Calculated properties

the transition state for SiCl3(CH2CH2CH3) + Si(O)(OSiH3)3 → SiCl3(CH2CH2CH2) + Si(OH)(OSiH3)3 in the gas phase (doublet path; second reactant: a molecular model of a non-bridging oxygen, which is an Si-O radical; surface modeled: silica) was studied in ωB97X-D3(BJ), where its abs(ν_imag) equals 335 cm^-1, its q_Hirshfeld (first reactant fragment) equals 0.15 e and its Nα − Nβ on the first reactant fragment equals 0.27.
A free-standing 1.16 nm thick (100) film of Nb in Im-3m (7 atomic layers) was studied in PBEsol on rescaled r2SCAN geometries (remark: this method missed its lab check on elements' work functions), where its WF equals 3.62 eV.
The reaction O-H* + Ru(tmm)(CO)3 → O-Ru(CO)3(tmm·H)* (Ru(tmm)(CO)3 = tricarbonyl(trimethylenemethane)ruthenium) at a full inhibitor layer of tris(dimethylamino)(methyl)silane (bound by SiMe(NMe2)3 + H* → SiC5H15N2* + C2H7N; 1.4 per nm²) on amorphous SiO2 with 4.1 OH per nm² (1.45 nm² cell) was studied in optB88-vdW//r2SCAN+rVV10 (remark: not checked against measurements; one patch of a glass that a learned potential made; the slab has a lower form), where its ΔE_rxn (separated reactants → adsorbed products) equals -0.46 eV.
Within r2SCAN+rVV10, ruthenium cluster (n = 6) on a bare WC(0001) substrate with an tungsten-terminated surface (lowest flat-lying form) is found to have a minimum intra-cluster Ru-Ru bond length of 2.65 Å, a d_min to surface W of 2.49 Å, a cluster net charge from Bader analysis of -2.68 e, a net Hirshfeld spin moment of the cluster of 0.0 Bohr magnetons and an adhesion energy relative to the free cluster frozen in its supported geometry (positive = bound) of 24.55 eV.
atomic O adsorbed on TiN(111), with a full layer of NH in the places of the next N (coverage 1.08 per nm²) was studied in r2SCAN+rVV10 (remark: an idealized termination; a bond of the surface opens), where its shortest O_ads–Ti_surf bond distance equals 1.64 Å.
Pca2₁ Hf0.5Zr0.5O2 with 6.25% Ti on the cation sites (stress-free, one quasi-random Hf15Zr15Ti2O64 cell, single domain, axis 1 the long one and 3 along the polarization as counted from fluorite) was studied in r2SCAN+rVV10 (remark: not checked against measurements), where its piezoelectric coefficient d33 equals -2.6 pm/V, its piezoelectric coefficient d31 equals -5.3 pm/V, its piezoelectric coefficient d32 equals -2.7 pm/V, its piezoelectric coefficient d15 equals -5.1 pm/V, its piezoelectric coefficient d24 equals 7.5 pm/V and its film piezoelectric modulus d33,f under substrate clamping, along c equals -4.72 pm/V.
Within r2SCAN+rVV10, a bilayer of H-MoSTe (S-Mo-Te from the bottom) on WSe2 in AbA CbC stacking (sites lettered from the bottom, anions in capitals, strained to a common lattice) (remark: not checked against measurements) is found to have an E − E(AbA BaB) of 10.82 meV per unit cell, a distance from the top atomic plane of the lower layer to the bottom atomic plane of the upper layer of 3.169 Å, an out-of-plane potential difference (top minus bottom, in vacuum) of 1383.4 mV, an ω_shear (rigid layers) of 13.6 cm^-1, a rigid-layer LBM frequency of 25.5 cm^-1 and a sheet density of electrons donated by the lower layer to the upper layer of 4.65 ×10¹² cm⁻².
N at the Σ11 (113)[1-10] symmetric tilt grain boundary in bcc Mo (one solute atom per 0.99 nm²) was studied in DFT-PBEsol (remark: only its sign in r2SCAN was checked against measurements), where its Rice-Wang change in work of separation per solute atom, solute at its most stable site on either fracture surface (negative if embrittling) equals -0.12 eV.